We ran transition-state theory on HSE06-D3(BJ)//r²SCAN+rVV10 with a ωB97M-V cluster correction on the etch step (*O)2SiF2 + CF4(g) → (*O)SiF3 + *OCF3 (CF4 breaking the Si-O back bond; once the site has reacted with 1 HF) on a-SiO2 (4.1 OH/nm²) (attack on the 1.61 Å bond of the Si with pre-reaction bonds to F (1.57, 1.58 Å) and O (1.60, 1.61 Å), in a cell of 1.45 nm²) (remark: r2SCAN+rVV10 missed its lab check on barriers; one patch of a glass that a learned potential made; one site of one small amorphous model; the surface is metastable, as it has a lower form) and found that its log10 of the rate of crossing the barrier in s⁻¹ (from the gas at 1 Torr, per free site, 25 °C) is -47.6, its log10 of the rate of crossing the barrier in s⁻¹ (from the gas at 1 Torr, per free site, 250 °C) is -26.4, its log10 of the rate of crossing the barrier in s⁻¹ (from the gas at 1 Torr, per free site, 600 °C) is -15.0, its log10 of the rate constant of crossing the barrier in s⁻¹ (from the adsorbed state, 25 °C) is -40.0 and its log10 of the rate constant of crossing the barrier in s⁻¹ (from the adsorbed state, 250 °C) is -17.8. We ran LDA on r²SCAN+rVV10 geometries on a free-standing (110) film of 6 cation layers cut from tetragonal (P42/nmc) HfO2 (indexed on a 3.6 × 3.6 × 5.2 Å cell, at +1.5% biaxial strain, bare, held to its symmetry) (remark: not checked against measurements) and found that its energy of the equally strained crystal that it was cut from relative to the bulk monoclinic (P21/c) phase without strain is 160.3 meV per cation. When gaseous SiF3(OSiMe3) (name: trifluoro(trimethylsiloxy)silane) is calculated with binary-encounter-Bethe (BEB) theory on Hartree-Fock orbitals with an ωB97M-V threshold (remark: not checked against measurements), the electron-impact ionization rate coefficient (Maxwellian electrons, kT = 2 eV) is 1.7e-16 m³/s, the electron-impact ionization rate coefficient (Maxwellian electrons, kT = 3 eV) is 1.7e-15 m³/s, the electron-impact ionization rate coefficient (Maxwellian electrons, kT = 5 eV) is 1.4e-14 m³/s and the electron-impact ionization rate coefficient (Maxwellian electrons, kT = 10 eV) is 9.1e-14 m³/s. When the HF-assisted hydrolysis of the Si–Br bond in SiH3-Br in aqueous solution (3 extra explicit H2O, [etchant] = 1 M, associative pathway) is calculated with r²SCAN-D4/SMD//B3LYP-D4 (remark: this method missed its lab check; the change with temperature is unreliable; rough, as its top isn't a saddle), the log10 of the Eyring rate per bond in s⁻¹ (80 °C, 1 mol/L of etchant) is 6.9. We ran DFT-r2SCAN on an O atom (bonded to 2 In and 1 Ga; 2.73 Å from the defect) at an O vacancy (charge +2; the missing O was bonded to 1 In and 3 Ga; nearest metals In at 2.0 Å, Ga at 2.3 Å, Ga at 2.5 Å, Ga at 2.6 Å and Ga at 2.9 Å) in amorphous In-Ga mixed oxide with a molar In-to-Ga ratio of 1:1 (remark: such values missed their lab check; a learned potential made the glass; the sign means little, as η is near 1) and found that its quadrupole coupling C_Q of ¹⁷O is 4.55 MHz and its field-gradient asymmetry η is 0.97. When an In atom (bonded to 5 O at 2.04 to 2.23 Å) in reduced-density amorphous InGaZnO4 (ρ = 5.53 g cm⁻³) (defect-free quenched configuration #8) is calculated with r²SCAN with semicore states (remark: such values missed their lab check, which had only other elements; a learned potential made the glass; the sign means little, as η is near 1), the quadrupole coupling C_Q of ¹¹⁵In is 273 MHz. We ran HSE06 on r²SCAN geometries on a Zn atom (bonded to 4 O; 3.13 Å from the defect) at interstitial H (charge -1; as H on metal; nearest metals Zn at 1.6 Å, Zn at 1.7 Å, Zn at 2.7 Å, Zn at 3.0 Å and Zn at 3.0 Å) in a-InGaZnO (In:Ga:Zn = 1:3:6) (remark: such values missed their lab check; a learned potential made the glass; usually not the lowest form at this charge) and found that its quadrupole coupling C_Q of ⁶⁷Zn is 12.7 MHz. When cubic (B1) Al0.75Sc0.25N with 6.25% Mg on the cation sublattice and 2.08% compensating vacancies on the N sublattice (fully relaxed, single Al33Sc12Mg3N47 SQS) is calculated with DFT (LDA) (remark: not checked against measurements), the lattice constant a is 4.157 Å. When the reaction MoHCl(g) → MoCl(g) + H(g) is calculated with CCSD(T)//ωB97X-D3(BJ) (remark: not checked against measurements), the bond dissociation energy at 0 K is 2.45 eV. When a Ga atom (bonded to 5 O; 3.80 Å from the defect) at interstitial H (charge -1; as H on metal; nearest metals Ga at 1.7 Å, Zn at 1.7 Å, In at 3.0 Å, Ga at 3.0 Å and In at 3.2 Å) in a-InGaZnO (In:Ga:Zn = 2:2:1) is calculated with DFT-r2SCAN (remark: such values missed their lab check; a learned potential made the glass; usually not the lowest form at this charge; includes a lasting rearrangement of the glass), the quadrupole coupling C_Q of ⁷¹Ga is -10.4 MHz and the field-gradient asymmetry η is 0.67. When an F atom (bonded to C; one of 4 alike) of intact adsorbed hexafluorobutadiene on pristine TiN (100) facet (adsorption density 0.86 nm⁻²) is calculated with RPBE ΔSCF on r²SCAN+rVV10 geometries (remark: its lab check passed, but had no case like this; partly dissociated, with a bond stretched by over 18%; at best metastable, as a reacted form is lower), the core-level F 1s binding energy (from the Fermi level, calibrated to one measured line) is 686.77 eV. We ran ωB97X-D3(BJ) on the gas-phase silylation CuCl + Si2Cl6 → Cu(SiCl3) + SiCl4 and found that its reaction entropy at 298 K and 1 bar is 9.3 J/(mol K) and its zero-point contribution to the reaction enthalpy is 0.6 kJ/mol. When a shorted capacitor of wurtzite Al0.67Sc0.33N (0001) on Ti-ended TiN(111) and under Al(111) (8 cation planes thick, ordered alloy with zigzag chains of the rarer cation, rock-salt TiN and fcc Al strained to fit the film, abrupt single-domain model) is calculated with PBEsol on r²SCAN+rVV10 geometries (remark: not checked against measurements; the bottom electrode is strained by up to 5.6%; an electrode reconstructed; such voltages were far off in lab checks, mostly with the wrong sign), the built-in voltage (top electron barrier minus bottom, at zero displacement field) is -0.13 V. We ran CCSD(T)//ωB97X-D3(BJ) on the gas-phase ligand exchange TiI4 + Si2H6 → TiHI3 + SiH3SiH2I (remark: not checked against measurements; its basis overbinds saddles with such heavy atoms, so the barrier is probably too low) and found that its activation enthalpy at 298 K (from separated reactants, singlet path) is 104.0 kJ/mol. We ran DFT-r2SCAN on an O atom (bonded to 1 In and 2 Ga; 2.81 Å from the defect) at interstitial H (charge -1; as a hydroxyl; nearest metals Ga at 2.4 Å, Zn at 2.5 Å, In at 3.1 Å, Ga at 3.4 Å and Zn at 3.7 Å) in a-InGaZnO (In:Ga:Zn = 1:3:2) (remark: such values missed their lab check; a learned potential made the glass; it may ionize in a larger cell; metals trap two of the electrons, and in HSE06 such forms are almost never as stable as charge +1) and found that its quadrupole coupling C_Q of ¹⁷O is 4.29 MHz and its field-gradient asymmetry η is 0.38. We ran B2GP-PLYP-D3(BJ)//ωB97X-D3(BJ) on the reaction Si2H3(g) → SiHSiH(g) + H(g) (parent molecule: disilenyl radical) (remark: not checked against measurements) and found that its bond dissociation energy at 0 K is 2.16 eV. We ran ωB97M-V//ωB97X-D3(BJ) on the ligand redistribution AlH(CH3)2(g) + SiH2I2(g) → AlH(CH3)I(g) + SiH2ICH3(g) and found that its Eckart tunneling factor at the highest transition state (100 °C) is 1, its Eckart tunneling factor at the highest transition state (200 °C) is 1, its Eckart tunneling factor at the highest transition state (300 °C) is 1 and its Eckart tunneling factor at the highest transition state (400 °C) is 1. When gaseous GaCl3(NHMe2) (name: trichloro(dimethylamine)gallium) is calculated with binary-encounter-Bethe (BEB) theory on Hartree-Fock orbitals with an ωB97M-V threshold (remark: not checked against measurements), the total electron-impact ionization cross section at 100 eV is 18.5 Å², the total electron-impact ionization cross section at 200 eV is 14.8 Å², the total electron-impact ionization cross section at 500 eV is 8.83 Å² and the total electron-impact ionization cross section at 1000 eV is 5.42 Å². When Cu on In's site in zinc-blende InP (space group F-43m) (in its lowest form at each charge) is calculated with DFT-r2SCAN, the lowest principal value of the elastic dipole (positive if it expands the crystal) (charge 0) is -9.4 eV, the middle principal value of the elastic dipole (positive if it expands the crystal) (charge 0) is -9.1 eV and the highest principal value of the elastic dipole (positive if it expands the crystal) (charge 0) is -5.1 eV. We ran transition-state theory on optB88-vdW//r²SCAN+rVV10 (no better than guessing on published processes) on the initial uptake of methoxo(methyl)bis(methylcyclopentadienyl)hafnium after the inhibitor (dimethylamino)trimethylsilane (100 Pa; a layer with a one-molecule gap in each cell wherever it stays) on clean W(110) compared with amorphous SiO2 with an OH density of 4.1 nm⁻² (precursor supplied at 10 Pa) (remark: r2SCAN+rVV10 missed its lab check on sticking probabilities; first steps on ideal surfaces, not a film's selectivity; one patch of a glass that a learned potential made; the limits are for a further step that takes 1 s or no time; the reference surface relaxed to a lower form; the slab has a lower form; this approach missed its lab check on selectivity; uptake on SiO2 may be too high; uptake on W(110) is rough) and found that its lower limit of log10 of the uptake rate on W(110) over that on SiO2 (150 °C) is 4.0, its lower limit of log10 of the uptake rate on W(110) over that on SiO2 (250 °C) is 0.0, its upper limit of log10 of the uptake rate on W(110) over that on SiO2 (150 °C) is 5.1 and its upper limit of log10 of the uptake rate on W(110) over that on SiO2 (250 °C) is 4.9. We ran rev-vdW-DF2 on BuOH adsorbed on bare RuO2(110) (molecular adsorbate, areal density 0.85 nm⁻²) (remark: the same calculation in r2SCAN+rVV10 missed its lab check) and found that its adsorption energy (negative if bound) is -2.01 eV. We ran ωB97X-D3(BJ) on the homogeneous gas reaction in which CoCl2 oxidatively adds HCl to afford CoHCl3 (remark: spin-contaminated) and found that its activation entropy at 298 K and 1 bar (from separated reactants, doublet path) is -117.0 J/(mol K) and its zero-point contribution to the activation enthalpy (from separated reactants, doublet path) is 0.8 kJ/mol. When the isolated neutral Co–Rb diatomic system (lowest electronic state found, unrestricted calculation) is calculated with scalar-relativistic r²SCAN, the expectation value of S² (0.6 Å apart) is 0.27, the expectation value of S² (0.7 Å apart) is 2.00, the expectation value of S² (0.8 Å apart) is 0.00, the expectation value of S² (0.9 Å apart) is 0.00, the expectation value of S² (1 Å apart) is 0.00 and the expectation value of S² (1.1 Å apart) is 0.00. We ran transition-state theory with Eckart tunneling on PW6B95-D3(BJ)//ωB97X-D3(BJ) on the gas-phase ligand exchange Si(CH3)4 + Zn(C2H5)2 → Si(CH2CH3)(CH3)3 + Zn(C2H5)(CH3) (remark: not checked against measurements) and found that its log10 of the rate constant in cm³ molecule⁻¹ s⁻¹ (100 °C, high-pressure limit) is -44.3, its log10 of the rate constant in cm³ molecule⁻¹ s⁻¹ (200 °C, high-pressure limit) is -38.3, its log10 of the rate constant in cm³ molecule⁻¹ s⁻¹ (300 °C, high-pressure limit) is -34.3 and its log10 of the rate constant in cm³ molecule⁻¹ s⁻¹ (400 °C, high-pressure limit) is -31.4. When the gas-phase reaction Ta(iPr)Cl4 → TaCl4 + iPr is calculated with a collision-limit estimate on ωB97M-V//PBE0-D3(BJ) (remark: not checked against measurements), the log10 of an upper bound on the high-pressure rate constant in s⁻¹ (200 °C) is -1.4, the log10 of an upper bound on the high-pressure rate constant in s⁻¹ (300 °C) is 2.2 and the log10 of an upper bound on the high-pressure rate constant in s⁻¹ (400 °C) is 4.8. When the reaction SiH2* → SiH* + H* (decomposition of an adsorbed fragment; the group's H moves to a surface Ge atom that is bonded to its site) bridging neighbouring atoms of two dimers in one row (Ge and Ge) on (001)-(2×1) surface of Si with a Ge surface layer one atom thick, clean away from the reaction site (2.36 nm² simulation cell) is calculated with rev-vdW-DF2//r²SCAN+rVV10 (remark: not checked against measurements; the reference surface relaxed to a lower form), the reaction energy is 0.39 eV and the reaction energy (to the product, at the best site found) is -0.21 eV. When the isolated neutral Ga–Y diatomic system (lowest-lying electronic state obtained) is calculated with scalar-relativistic r²SCAN, the energy of the next electron configuration found above the lowest (0.4 Å apart) is 0.44 eV, the energy of the next electron configuration found above the lowest (0.7 Å apart) is 0.79 eV, the energy of the next electron configuration found above the lowest (0.8 Å apart) is 0.34 eV, the energy of the next electron configuration found above the lowest (0.9 Å apart) is 0.01 eV, the energy of the next electron configuration found above the lowest (1 Å apart) is 0.19 eV and the energy of the next electron configuration found above the lowest (1.1 Å apart) is 0.50 eV. When Te on O's site in β-Ga2O3 (space group C2/m) (on the O site with 3 Ga neighbours at a mean 1.91 Å, net spin 0 μB at charge +2 and 1 μB at charge +1) is calculated with DD-r²SCAN (remark: a lower electronic state was found; one charge is never the lowest (negative U); such values missed their lab check), the vertical emission energy if radiative (electron capture at charge +2) is 0.63 eV and the vertical photoionization energy (electron release from charge +1) is 4.60 eV. We ran PBE0-D3(BJ)//ωB97X-D3(BJ) on the gas-phase dissociative ionization e⁻ + Ni(CO)2(NH3) → Ni(CO)2 + NH3⁺ + 2 e⁻ (remark: not checked against measurements) and found that its thermochemical threshold energy at 0 K is 10.95 eV. We ran r²SCAN+rVV10 on a C atom (bonded to H and 3 F) of gaseous trifluoromethane (CHF3) (isolated gas-phase molecule) and found that its bond length C-H is 1.09 Å and its bond length C-F is 1.34 Å. We ran PBE0-D3(BJ) on gaseous YBr3 and found that its dipole moment is 0.00 D, its HOMO energy is -8.47 eV, its calculated HOMO-LUMO gap is 5.58 eV, its zero-point energy is 5.5 kJ/mol, its standard entropy at 298 K is 369 J/(mol K) and its harmonic wavenumber of the strongest infrared band is 291 cm-1. When an O atom (neighbours Zn at 1.98 Å (which has 4 O), Ga at 2.00 Å (3 O), Zn at 2.06 Å (4 O), Zn at 2.31 Å (4 O); 4.35 Å from the defect) at an O vacancy holding one H (charge 0; as H on metal; the missing O was bonded to 1 Ga and 3 Zn; nearest metals Zn at 1.7 Å, Zn at 1.9 Å, Zn at 2.3 Å, Ga at 2.7 Å and Zn at 3.3 Å) in amorphous Ga-Zn mixed oxide with a molar Ga-to-Zn ratio of 1:2 is calculated with HSE06 on r²SCAN geometries (remark: not checked against measurements; a learned potential made the glass; this form is never the stable one in HSE06), the isotropic ¹⁷O hyperfine coupling is -155 MHz, the principal ¹⁷O hyperfine value (smallest in size) is -137 MHz, the principal ¹⁷O hyperfine value (middle in size) is -137 MHz and the principal ¹⁷O hyperfine value (largest in size) is -192 MHz.